First-principles data

crystal, case, functional, remark, chain tilt angle from the surface normal [deg]
unmodified ruthenium (0001), "ordered monolayer of the carboxylic acid C11H5F17O2 (R-COOH → RCOO* + ½ H2, R = 1H,1H,2H,2H-perfluorodecyl), Γ = 2.27 molecules nm⁻², 1/cell", rev-vdW-DF2, this kind of calculation missed its lab check; such tilts were far too large, 57
bare monoclinic HfO2(001), "ordered monolayer of the carboxylic acid C12H24O2 (R-COOH → RCOO* + H*, R = undecyl, H* on a surface anion), 3.79 molecules per nm², 1 per cell", rev-vdW-DF2, this kind of calculation missed its lab check; such tilts were far too large; includes a rearrangement of the surface, 49
bare TiN(100) surface, "ordered monolayer of the carboxylic acid C11H5F17O2 (R-COOH → RCOO* + ½ H2, R = 1H,1H,2H,2H-perfluorodecyl), Γ = 2.8 molecules nm⁻², 1/cell", rev-vdW-DF2, this kind of calculation missed its lab check; such tilts were far too large, 48
bare Cu2O(111) surface, "ordered monolayer of the carboxylic acid C7H5F9O2 (R-COOH → RCOO* + H*, R = 1H,1H,2H,2H-perfluorohexyl, H* on a surface anion), Γ = 1.61 molecules nm⁻², 1/cell", rev-vdW-DF2, this kind of calculation missed its lab check; such tilts were far too large; a non-stoichiometric surface may be more stable; includes a rearrangement of the surface, 90
bare monoclinic ZrO2(-111) substrate, "ordered monolayer of the phosphonic acid C18H39O3P (R-PO(OH)2 → RPO3H* + H*, R = octadecyl, H* on a surface anion), Γ = 2.25 molecules nm⁻², 1/cell", rev-vdW-DF2, "this kind of calculation missed its lab check; such tilts were far too large; protons moved, so the layer isn't quite the equation's product", 67
unmodified cobalt (0001), "ordered monolayer of the thiol C4H10S (R-SH → RS* + ½ H2, R = butyl), Γ = 4.76 molecules nm⁻², 1/cell", rev-vdW-DF2, this kind of calculation missed its lab check; such tilts were far too large, 43
unmodified tungsten (110), "ordered monolayer of the thiol C4H10S (R-SH → RS* + ½ H2, R = butyl), Γ = 3.54 molecules nm⁻², 1/cell", rev-vdW-DF2, this kind of calculation missed its lab check; such tilts were far too large, 60
unmodified copper (111), "ordered monolayer of the carboxylic acid C12H24O2 (R-COOH → RCOO* + ½ H2, R = undecyl), Γ = 4.55 molecules nm⁻², 1/cell", rev-vdW-DF2, this kind of calculation missed its lab check; such tilts were far too large, 38
"Ge(100)-(2×1), with one H on each dimer atom", "ordered monolayer of the alkyne C6H10 (Ge-H* + R-C≡CH → Ge-CH=CHR*, R = butyl), 3.13 molecules per nm², 1 per cell", rev-vdW-DF2, this kind of calculation missed its lab check; such tilts were far too large, 65
bare Mo(110), "ordered monolayer of the phosphonic acid C12H27O3P (R-PO(OH)2 → RPO3H* + ½ H2, R = dodecyl), 3.58 molecules per nm², 1 per cell", rev-vdW-DF2, this kind of calculation missed its lab check; such tilts were far too large, 53
bare Pt(111), "ordered monolayer of the thiol C11H24S (R-SH → RS* + ½ H2, R = undecyl), 5 molecules per nm², 1 per cell", rev-vdW-DF2, this kind of calculation missed its lab check; such tilts were far too large, 33
clean α-Al2O3(0001) surface, "ordered monolayer of the phosphonic acid C4H11O3P (R-PO(OH)2 → RPO3H* + H*, R = butyl, H* on a surface anion), Γ = 5.11 molecules nm⁻², 1/cell", rev-vdW-DF2, "this kind of calculation missed its lab check; such tilts were far too large; protons moved, so the layer isn't quite the equation's product; includes a rearrangement of the surface", 39